Computed values

## Mg3ZnAl3Ge2 (magnesium zinc aluminum germanide) in P-62m
WC results
remark: doubtful: it includes the strain energy of another functional's geometry
E_f: -0.14 eV atom⁻¹

## Ga4AlAs2Bi3 in Imm2
r2SCAN+SOC results
remark: doubtful: it includes the strain energy of another functional's geometry
E_f: -0.15 eV atom⁻¹

## BeZnSe2 (beryllium zinc selenide) in Pmn2_1
LDA results
remark: doubtful: it includes the strain energy of another functional's geometry
E_f: -0.72 eV atom⁻¹

## CdZn3S2Se2 in R3m
r²SCAN results
E_f: -0.85 eV atom⁻¹

## HfMo2SiC4 in P3m1
r²SCAN results
E_f: 0.01 eV atom⁻¹

## V-W-Ir-Au compound VWIrAu in Pmmm
HSE06 results
E_f: -0.04 eV atom⁻¹

## Hf4ZrS6Se4 in P3m1
r2SCAN+D3(BJ) results
E_f: -1.76 eV atom⁻¹

## NbCuAl in P63/mmc
vdW-DF3-opt1 results
E_f: -0.18 eV atom⁻¹